Calculated properties

[r2SCAN] NdPtIn [P-62m]: plasma frequency = 3.52 eV, rms band velocity at the Fermi level = 3.55 ×10⁵ m/s, ρ·λ = 17.0 ×10⁻¹⁶ Ω m², minimum unscreened plasma frequency = 3.04 eV, maximum Drude plasma frequency = 4.32 eV, best-axis ρλ = 11.1 ×10⁻¹⁶ Ω m²
[r2SCAN] hexagonal YZnAl [#187]: plasma frequency = 5.03 eV, rms band velocity at the Fermi level = 5.57 ×10⁵ m/s, ρ·λ = 12.3 ×10⁻¹⁶ Ω m², minimum unscreened plasma frequency = 4.79 eV, maximum Drude plasma frequency = 5.49 eV, best-axis ρλ = 9.41 ×10⁻¹⁶ Ω m²